Simulation summary

| compound | symmetry | theory | result |
|---|---|---|---|
| RbAg2Se2 | Cm | DFT-r2SCAN | energy of formation -0.50 eV/atom |
| Ca6Sc2O9 | #164 | DFT-r2SCAN | net moment 0.00 μB/atom |